bare anatase TiO2(101), Si atom (in Cl2HSi; bonded to H and 2 Cl, and to O of the surface) of reacted SiHCl3 (split into Cl2HSi (on O and Ti) and Cl (on Ti)), coverage 0.86 per nm²
functional: r2SCAN+rVV10
remark: other products may be lower
bond length Si-H: 1.46 Å
bond length Si-Cl: 2.08 Å
bond length Si-O (to the surface): 1.61 Å
height above the adsorbate-free surface's top heavy atom: 1.6 Å

hydroxylated monoclinic ZrO2(-111), with 4.5 bridging OH per nm², Si atom (in C4H13N2Si; bonded to H and 2 N, and to O of the surface) of the adsorbed product of the step O-H* + SiH(NMe2)3 → O-SiH(NMe2)2* + HNMe2, coverage 0.75 per nm²
functional: r2SCAN+rVV10
remark: the product may have lower forms
bond length Si-H: 1.48 Å
shortest bond length Si-N: 1.71 Å
longest bond length Si-N: 1.80 Å
bond length Si-O (to the surface): 1.60 Å
height above the adsorbate-free surface's top heavy atom: 1.3 Å

fluorinated wurtzite ZnO(10-10), with 11.9 F per nm², Si atom (in ClH2Si; bonded to 2 H and Cl, and to F of the surface) of reacted SiH2Cl2 (split into ClFH2Si (with F from the slab, with no bond to the surface) and Cl (on Zn)), coverage 0.75 per nm²
functional: r2SCAN+rVV10
remark: the surface is metastable, as it has a lower form; other products may be lower
bond length Si-H: 1.47 Å
bond length Si-Cl: 2.02 Å
bond length Si-F (to the surface): 1.62 Å
height above the adsorbate-free surface's top heavy atom: 1.7 Å

theta-Al₂O₃, Si_Al–Hᵢ center, C1-symmetric defect with net charge 0
functional: HSE06 at r2SCAN's lattice
bond length Si-H (at the defect): 1.504 Å